Crystal	Symmetry	Case	Functional	Remark	Result
decomposition of the HF adsorbate to F and H adatoms on silicon-terminated tetragonal WSi2(112)	-	-	r2SCAN+rVV10//rev-vdW-DF2	not checked against measurements	reaction energy (each species adsorbed separately) -2.32 eV
β-Si3N4	No. 176	H_i–Ti_Si, charge 0, spin 1/2, about Cs symmetry, nucleus: Ti with 5 N at 1.91 to 2.54 Å and 1 H at 2.32 Å, part of the defect and with the most spin	DD-PBE0 on HSE06 geometries	transition-metal guests' couplings missed their lab check; the orbital term is left out, and may be large	axial ⁴⁷Ti hyperfine coupling b (A∥ = a + 2b) 13.5 MHz
amorphous Al2O3 surface with an OH density of 7.2 nm⁻²	-	reaction [C4H10N]* + MoO2Cl2 → Cl* + [C4H10N]MoO2Cl* at a full inhibitor layer of butylamine (bound by BuNH2 + OH* → C4H10N* + H2O; 3.6 per nm²), less one molecule per cell,, 1.11 nm² slab cell, gas phase at 10 Pa	transition-state theory on optB88-vdW//r2SCAN+rVV10	not checked against measurements; an unconfirmed saddle; one patch of a glass that a learned potential made; other bonds change too; the product can fall back, so it assumes a further step that takes 1 s; the slab has a lower form; with estimated vibrations	log10 of the net rate per site in s⁻¹, ignoring competing reactions (250 °C) -0.3; log10 of the net rate per site in s⁻¹, ignoring competing reactions (400 °C) -0.8; log10 of the net rate per site in s⁻¹, ignoring competing reactions (550 °C) -3.0
gas-phase reaction GaCpMe2 → GaCpMe + Me	-	-	a collision-limit estimate on ωB97M-V//PBE0-D3(BJ)	not checked against measurements	log10 of an upper bound on the high-pressure rate constant in s⁻¹ (200 °C) -15.1; log10 of an upper bound on the high-pressure rate constant in s⁻¹ (300 °C) -9.3; log10 of an upper bound on the high-pressure rate constant in s⁻¹ (400 °C) -5.1
near-interface oxygen vacancy in the Al2O3/Ga-terminated GaAs(001) stack	-	0.1 Å into the amorphous Al2O3 from interface 1, the upper cation-terminated (001) face of GaAs against Al2O3, total charge 0, reaction: the O vacancy + H2 → 2 H on its cations	HISS	one path at one site in one model; not checked against measurements	energy of the initial state relative to the neutral site alone and H2 in the gas 0.50 eV; energy of the transition state relative to the neutral site alone and H2 in the gas 0.72 eV; energy of the final state relative to the neutral site alone and H2 in the gas -0.85 eV
gaseous VF4	-	name: vanadium tetrafluoride	ωB97M-V without VV10//ωB97X-D3(BJ)	a structure keeps a stray imaginary mode	dipole moment 0.00 D
clean (0001) facet of Ru	-	bis(ethylcyclopentadienyl)ruthenium adsorbed on a full inhibitor layer of 1,3-dimethylimidazol-2-ylidene (bound by IMe → C5H7N2* + ½ H2; 3.8 per nm²), less one molecule per cell,, 1.57 nm² surface unit cell	transition-state theory on optB88-vdW//r2SCAN+rVV10	not checked against measurements; with estimated vibrations	Arrhenius activation energy of molecular desorption (250 °C) 1.08 eV; log10 of the rate constant of molecular desorption in s⁻¹ (150 °C) 5.4; log10 of the rate constant of molecular desorption in s⁻¹ (250 °C) 7.8; log10 of the rate constant of molecular desorption in s⁻¹ (350 °C) 9.5
one K atom on a free-standing trigonal-prismatic (1H) MoS2 monolayer missing two adjacent S atoms from its upper face	-	-	HSE06+rVV10 on r2SCAN+rVV10 geometries	not checked against measurements	barrier to pass through the sheet from where it lands (from above) 9.20 eV; barrier to pass through the sheet from where it lands (from below) 8.90 eV
SiCl2CH2CHCH2(ads) → CH2CHCH2(ads) + SiCl2(ads) on IrSi(011) with Si termination, axes b < a < c	-	-	r2SCAN+rVV10//rev-vdW-DF2	the same calculation in rev-vdW-DF2 missed its lab check	activation barrier from the adsorbed reactant 0.86 eV
WCl6 on an isolated monolayer of MoS2	-	undissociated, 0.72 molecules/nm²	rev-vdW-DF2//r2SCAN+rVV10	not checked against measurements	adsorption energy (negative if bound) -0.50 eV
an isolated pair of neutral Mo and Pd atoms	-	lowest electronic state found, relative to the separate atoms	scalar-relativistic r2SCAN	not checked against measurements	interaction energy (1.3 Å apart) 45.24 eV; interaction energy (1.4 Å apart) 27.65 eV; interaction energy (1.5 Å apart) 16.77 eV; interaction energy (1.6 Å apart) 10.00 eV; interaction energy (1.8 Å apart) 2.505 eV; interaction energy (2 Å apart) -0.481 eV
Al2MgO4 spinel	No. 227	Cu_Mg, under the most favourable growth conditions for the dopant, Δμ_Cu = -0.19 eV and Δμ_Mg = -4.87 eV relative to the elemental phases	r2SCAN with HSE06 band edges	not checked against measurements	formation energy with Fermi level at valence band top (charge +2) -1.76 eV; formation energy with Fermi level at valence band top (charge +1) -1.16 eV; formation energy with Fermi level at valence band top (charge 0) 0.50 eV; formation energy with Fermi level at valence band top (charge -1) 4.55 eV; formation energy with Fermi level in mid gap 0.50 eV
copper solute at the Σ7 CSL symmetric tilt boundary (321)[-111] in fcc rhodium	-	replacing rhodium 3.4 Å from the grain-boundary plane, one solute atom for every 0.81 nm²	r2SCAN	this method missed its lab check	segregation energy from a substitutional site in bulk Rh (negative if bound) -0.12 eV
the gas-phase dissociation HfCl(NMe2) → Hf(NMe2) + Cl	-	-	CCSD(T)//ωB97X-D3(BJ)	not checked against measurements; the spin-orbit correction may lower a closed shell slightly too much	bond dissociation energy at 0 K 5.27 eV
gas-phase dissociation WCp2H⁺ → WCp2 + H⁺	-	-	ωB97M-V//ωB97X-D3(BJ)	not checked against measurements	dissociation energy at 0 K 10.58 eV
gaseous HfF(NMe2)3⁺	-	doublet, cation of: tris(dimethylamido)fluorohafnium	ωB97X-D3(BJ)	-	Hirshfeld charge on the Hf atom 0.84 e; Hirshfeld charge on the F atom -0.27 e; least positive Hirshfeld charge on one dimethylamido ligand 0.01 e; most positive Hirshfeld charge on one dimethylamido ligand 0.42 e; Hirshfeld spin population on the Hf atom -0.03; Hirshfeld spin population on the F atom 0.00
the gas-phase dissociative electron attachment e⁻ + HfH(iPr)3 → Hf(iPr)3 + H⁻	-	-	B2GP-PLYP-D3(BJ)//ωB97X-D3(BJ)	not checked against measurements	thermochemical threshold energy at 0 K 3.03 eV
a-SiO2 (4.1 OH/nm²) after the reaction O-H* + Ru(tmm)(CO)3 → O-Ru(CO)3(tmm·H)*	-	reaction Ru(CO)3(tmm·H)* + H2 → Ru(CO)2(tmm·H)(H2)* + CO, 1.45 nm² slab cell, gas phase at 10 Pa	transition-state theory on r2SCAN+rVV10	not checked against measurements; a lower path may exist; one patch of a glass that a learned potential made; the ligand could probably leave far faster unaided; the slab has a lower form; with estimated vibrations	log10 of the net rate per site in s⁻¹, ignoring competing reactions (150 °C) -15.4; log10 of the net rate per site in s⁻¹, ignoring competing reactions (250 °C) -11.7; log10 of the net rate per site in s⁻¹, ignoring competing reactions (350 °C) -9.3; log10 of the net rate per site in s⁻¹, ignoring competing reactions (450 °C) -7.5
gas-phase dissociative electron attachment e⁻ + InMe(NH3) → In(NH3) + CH3⁻	-	-	B2GP-PLYP-D3(BJ)//ωB97X-D3(BJ)	not checked against measurements	thermochemical threshold energy at 0 K 2.27 eV
monoclinic HfO2	P21/c	C on O's site next to a vacancy of O, charge +1, spin 1/2, on the O site with 4 Hf at a mean 2.20 Å and the O site with 3 Hf at a mean 2.08 Å, about C1 symmetry, nucleus: Hf with 5 O at 2.04 to 2.17 Å and 1 C at 2.16 Å, 2.16 Å from the atom with the most spin	DD-PBE0 on HSE06 geometries	this charge is never the stable one; the isotropic part lacks core polarization	isotropic ¹⁷⁷Hf hyperfine coupling a 20.3 MHz; axial ¹⁷⁷Hf hyperfine coupling b (A∥ = a + 2b) 4.33 MHz
gas-phase ion-pair dissociation e⁻ + BCl2(NSi2H6) → BCl(NSi2H6)⁺ + Cl⁻ + e⁻	-	-	B2GP-PLYP-D3(BJ)//ωB97X-D3(BJ)	not checked against measurements	thermochemical threshold energy at 0 K 7.67 eV
gas-phase dissociative ionization e⁻ + GeMe(OMe)3 → Ge(OMe)3⁺ + CH3 + 2 e⁻	-	-	ωB97M-V//ωB97X-D3(BJ)	not checked against measurements	thermochemical threshold energy at 0 K 10.54 eV
Ca and Zr co-doped wurtzite AlN (8.33% and 8.33% of cation sites, respectively)	-	(0001) thin film under -1% biaxial strain, one quasirandom Al40Ca4Zr4N48 supercell	r2SCAN+rVV10	this method missed its lab check	electromechanical coupling kt² 6.9 %
reaction of OH⁻(aq) with the low-k SiOCH model cluster Si(OSiH3)3-CH3 that cleaves the Si–C bond	-	extra explicit waters: 3, etchant: 1 M, mechanism: associative	r2SCAN-D4/SMD//B3LYP-D4	this method missed its lab check; B3LYP-D4 and ωB97M-V disagree, so the saddle may be misplaced	Gibbs energy barrier at 25 °C (largest rise from the reactants or any minimum reached first) 130.5 kJ/mol; log10 of the Eyring rate per bond in s⁻¹ (25 °C, 1 mol/L of etchant) -10.1